compound & space group & case & theory & result \\
\hline
3C-SiC & F-43m, #216 & Co-on-Si substitution & DFT-r2SCAN & no. of unpaired electrons for defect charge +1 0.0; no. of unpaired electrons for defect charge 0 1; local magnetic moment on the Co atom in charge state 0, within its PAW sphere 0.78 μB \\
t-ZrO2 & - & Si-on-O substitution & DFT-r2SCAN & no. of unpaired electrons for defect charge +6 0.0; no. of unpaired electrons for defect charge +4 0.0; no. of unpaired electrons for defect charge -3 1; no. of unpaired electrons for defect charge -4 0.0 \\